- Ce-substituted InGaZnO4 (R3m, 25% of the Ga sublattice, 3.1×10²¹ cm⁻³), crystal with Ga and Zn in separate layers, periodic array of neutral dopants, at the undoped r2SCAN lattice, no spin-orbit coupling: LAK on r2SCAN geometries (remark: not checked against measurements; dopant states pin the Fermi level, so the carrier count is an estimate) mean energy of the second-lowest minority-spin Ce f level in the conduction band (above the valence band edge) 4.83 eV, bottom of the second-lowest minority-spin Ce f level in the conduction band (above the valence band edge) 4.26 eV, top of the second-lowest minority-spin Ce f level in the conduction band (above the valence band edge) 7.60 eV, filling of the second-lowest minority-spin Ce f level in the conduction band 0.0 %, share on Ce of the second-lowest minority-spin Ce f level in the conduction band 86 %